Simulation summary

[GGA-PBEsol] CdHgZn3S5 (11-20) in R3m, 3.9 Å thick film: surface energy per unit area = 0.3 J/m²
[r2SCAN meta-GGA] HfSnO4 (001) in P2_1/m, 13.6 Å thick film: surface energy per unit area = 1.4 J/m²
[AM05] CuPt-ordered InAlP2 (11-20), 8.0 Å thick film (remark: doubtful: it includes the strain energy of another functional's geometry): surface energy per unit area = 0.7 J/m²
[GGA-PBEsol] Cu2Sb-type MnAlGe in P4/nmm, (100) surface, 3.8 Å film: surface energy per unit area = 1.6 J/m²
[PET-MAD-S 1.6 (machine-learned potential)] AlGaMgO4 (11-20) in R3m, 4.7 Å thick film: surface energy per unit area = 1.0 J/m²
[MACE-MPA-0 (machine-learned potential)] Nb2CO (10-10) in R-3m, 4.6 Å thick film: surface energy per unit area = 2.2 J/m²
[GGA-PBE] HfSiC2 (11-20) in R3m, 9.9 Å thick film: surface energy per unit area = 1.3 J/m²
[revPBE] HfZr3 (0001) in P6_3/mmc, 5.1 Å thick film (remark: doubtful: it includes the strain energy of another functional's geometry): surface energy per unit area = 1.5 J/m²
[rev-vdW-DF2] hexagonal Pd2Ge (10-10), 5.8 Å thick film (remark: doubtful: it includes the strain energy of another functional's geometry): surface energy per unit area = 1.5 J/m²
[DFT-LDA] Ga4AlSb5 (100) in Imm2, 6.5 Å thick film: surface energy per unit area = 0.7 J/m²
[GGA-PBEsol] blue gold (AuIn2), (110) slab, 6.9 Å thick film: surface energy per unit area = 0.7 J/m²
[PET-OMAD-S (machine-learned potential)] InGaAs2 (11-20) in R3m, 6.3 Å thick film: surface energy per unit area = 0.6 J/m²
[GGA-PBEsol] NiCuAl2 in P4/mmm, (110) surface, 6.2 Å film (remark: doubtful: it includes the strain energy of another functional's geometry): surface energy per unit area = 1.5 J/m²
[rigid-ion Morse (force field)] MgZn2O3 (010) in Imm2, 19.6 Å thick film: surface energy per unit area = 1.3 J/m²
[GGA-PBEsol] CuPt-ordered In2AsSb (11-20) in R3m, 4.5 Å thick film: surface energy per unit area = 0.4 J/m²
[PET-OMat-S (machine-learned potential)] NiCu3 (110) in Pmmm, 6.1 Å thick film: surface energy per unit area = 1.6 J/m²